With r2SCAN+rVV10//rev-vdW-DF2, we obtain for the dissociation step c-CH(SiH3)CHCHCHCH(ad) → c-C5H5(ad) + SiH3(ad) on the Si-terminated (011) facet of PtSi (axis convention b < a < c) (remark: the same calculation in rev-vdW-DF2 missed its lab check) an ETS − EIS, with the adsorbed reactant as initial state of 1.70 eV and a TS energy vs. gas-phase reactant of -0.68 eV. With r2SCAN+rVV10//rev-vdW-DF2, we obtain for Al(N(CH3)2)Br2* → AlBr2* + N(CH3)2* on Al3Sc(111) (mixed Al/Sc termination) (remark: the same calculation in rev-vdW-DF2 missed its lab check) an ETS − EIS, with the adsorbed reactant as initial state of 0.82 eV and a TS energy vs. gas-phase reactant of -1.33 eV. With scalar-relativistic MP2, we obtain for a two-atom system of uncharged Mg and Rb in free space (lowest potential curve found, separated-atom asymptote set to zero) (remark: not checked against measurements) an E_int at R = 0.3 Å of 3465.5 eV, an E_int at R = 0.35 Å of 2362.6 eV, an E_int at R = 0.4 Å of 1679.7 eV, an E_int at R = 0.45 Å of 1239.1 eV, an E_int at R = 0.5 Å of 937.3 eV and an E_int at R = 0.6 Å of 542.6 eV. With B3LYP-D4/C-PCM, we obtain for H3O⁺-assisted Si–N scission of Si(NHSiH3)(OSiH3)(OH)-NHSiH3 (SiON cluster model) by HF in water (3 additional explicit water molecules, 1 M preassociated etchant, associative pathway) (remark: this method missed its lab check; ωB97M-V's Si-N barriers are far below those from measured etch rates) a G(top) − G(bottom) at 25 °C for the two points that set the ωB97M-V barrier of 33.1 kJ/mol. Calculations on a C atom (in C4H14N3Zr; bonded to 3 H and N; one of 4 alike) of the adsorbed product of the step N-Zr(NMe2)3* + NH3 → N-Zr(NH2)(NMe2)2* + HNMe2 (earlier: Zr(NMe2)4 binds at N-H and loses NMe2 as HNMe2) on β-Si3N4(0001) surface with 6.0 NH2 and 6.0 NH groups per nm² (adsorbate coverage of 0.67 per nm²) with PBEsol ΔSCF on r2SCAN+rVV10 geometries (remark: not checked against measurements; the product may have lower forms) yield a change in C 1s binding energy from that of C bonded to 3 H and N in tetrakis(dimethylamino)zirconium vapour of -1.76 eV. With HSE06, we obtain for fluorine incorporated in place of oxygen in an amorphous In-Ga-O network (In-to-Ga ratio of 2 to 1) (O site, original bond lengths 1.90 Å (Ga) and 2.14, 2.20, 2.43 Å (In), Fermi energy at the CBM, relative to ½F2 and ½O2) (remark: a learned potential made the glass; not checked against measurements; one site in one model) an E_form, charge state +1 of -1.27 eV. Calculations on the reaction [C4H9S]* + Hf(OiPr)4 → OiPr* + [C4H9S]Hf(OiPr)3* (Hf(OiPr)4 = tetraisopropoxohafnium) at a full inhibitor layer of butanethiol (bound by BuSH → C4H9S* + ½ H2; 6.1 per nm²) on clean Cu(111) (1.48 nm² supercell, gas pressure 10 Pa) with transition-state theory on r2SCAN+rVV10 (remark: not checked against measurements; a higher saddle may lie on the way; a product has no bond to the surface, and might desorb; a surface atom is drawn up, over an unknown barrier; an inhibitor lifts off the surface, over an unknown barrier; an unconfirmed saddle; the product can fall back, so it assumes a further step that takes 1 s; the separated products may be too high; with estimated vibrations) yield a log10 of the net turnover frequency in s⁻¹ at 150 °C, neglecting competing reactions of -46.6, a log10 of the net turnover frequency in s⁻¹ at 250 °C, neglecting competing reactions of -41.0 and a log10 of the net turnover frequency in s⁻¹ at 350 °C, neglecting competing reactions of -37.2. With rev-vdW-DF2, we obtain for CH2CHNH2* on NiSi(010) (Ni/Si termination, cell with b < a < c) a ΔZPE_ads of 0.1 eV, a total net Bader charge summed over the adsorbate atoms of -1.14 e, an adsorption-induced work function shift Δφ for a surface area of 1.16 nm² per adsorbate of -0.73 eV and a highest harmonic vibrational frequency of the adsorbate of 3338 1/cm. With DD-r2SCAN, we obtain for N on a lattice site in diamond (carbon) (ground-state configuration in each charge state) a lowest principal value of the force dipole tensor at defect charge q = 0 (positive when it dilates the crystal) of -3.6 eV, a middle principal value of the elastic dipole tensor Pij at q = 0 (positive = expands the crystal) of -3.6 eV and a largest principal value of the elastic dipole tensor in charge state 0 (positive for lattice expansion) of 20.7 eV. With rev-vdW-DF2 on r2SCAN+rVV10 geometries, we obtain for the reaction Si-O + H2O → Si-OH + H-O of one molecule with one Si-O bond in ZrSiO4 glass (typical-bond average, N = 3) (remark: the same calculation in r2SCAN+rVV10 missed its lab check on reaction energies; a learned potential made the glass; the search is unsure in glasses with a metal; at some sites the attacked bond doesn't fully break) a ΔrE relative to the infinitely separated molecule and glass, negative if exoergic of 0.27 eV. Calculations on a surface Ta atom (bonded to 5 N, and to S of the adsorbate; 0.6 Å below the adsorbate-free surface's top heavy atom; one of 2 alike) beside reacted H2S (split into SH (on Ta) and H (on Ta)) on TaN(100) (cubic, clean, distorted) (adsorbate coverage of 0.65 per nm²) with PBEsol ΔSCF on r2SCAN+rVV10 geometries (remark: its lab check passed, but had no case like this; the thin slab distorts; the surface is metastable, as it has a lower form; the slab is probably too thin, so it may be 0.4 eV off; other products may be lower) yield a ΔEB(Ta 4f7/2) relative to the substrate line of -0.31 eV. With rev-vdW-DF2, we obtain for the decomposition of surface-bound CHC(O)O to surface-bound CC(O)O and hydrogen adatom on Ru(10-15) (remark: not checked against measurements) a ΔrE for separately adsorbed species of -0.63 eV.